DFT results

At the r2SCAN meta-GGA level, KSbO3 (R-3) shows a bulk elastic modulus of 77 GPa.
At the r2SCAN meta-GGA level, MnCuTlS2 (I-4m2, no. 119) shows a bulk elastic modulus of 43 GPa.
According to r2SCAN meta-GGA, BaSF (Cmce, no. 64) has a bulk elastic modulus of 52 GPa.
According to r2SCAN+U, WLuO4 (P2/c, no. 13) has a bulk elastic modulus of 177 GPa.
According to r2SCAN+rVV10, SnBeAg2Se4 (I-42m, no. 121) has a bulk elastic modulus of 59 GPa.
At the r2SCAN meta-GGA level, Be3ZnSe4 (I-42m, no. 121) shows a bulk elastic modulus of 76 GPa.
At the r2SCAN meta-GGA level, Rb3OCl (Pnma, no. 62) shows a bulk elastic modulus of 17 GPa.
At the r2SCAN meta-GGA level, Cs2TaCl6 (Fm-3m) shows a bulk elastic modulus of 12 GPa.
At the r2SCAN+rVV10 level, ordered Cs0.5Li0.5Br (P4/nmm, no. 129) shows a bulk elastic modulus of 18 GPa.
At the r2SCAN meta-GGA level, Al6Cu6Mg (Immm, no. 71) shows a bulk elastic modulus of 120 GPa.
At the r2SCAN meta-GGA level, VNaCs2O4 (P21/m, no. 11) shows a bulk elastic modulus of 36 GPa.
At the r2SCAN+rVV10 level, Rh2Sc7Se2 (Imm2, no. 44) shows a bulk elastic modulus of 92 GPa.